r2SCAN on r2SCAN+rVV10 geometries run on amorphous Al2O3 with 7.2 OH groups/nm², surface Al atom (bonded to 5 O, and to O of the adsorbate; 1.9 Å below the adsorbate-free surface's top heavy atom) beside intact adsorbed benzaldehyde, coverage 0.90 per nm² (remark: one small patch, and a learned potential made the glass; the surface is metastable, as it has a lower form) finished: net Bader charge of the aluminum atom in the ground state = 2.52 e, net Bader charge of the core-ionized aluminum atom, core-hole charge included = 2.97 e
r2SCAN on r2SCAN+rVV10 geometries run on F/AlN(0001) at θ = 0.75 F per surface Al, surface Al atom (bonded to 3 N, and to Cl of the adsorbate; 1.8 Å below the adsorbate-free surface's top heavy atom) beside reacted AlCl3 (split into AlCl2 (on Al and F) and Cl (on Al)), coverage 1.00 per nm² (remark: the slab has an unscreened polarization field; other products may be lower) finished: net Bader charge of the aluminum atom in the ground state = 2.39 e, net Bader charge of the core-ionized aluminum atom, core-hole charge included = 2.63 e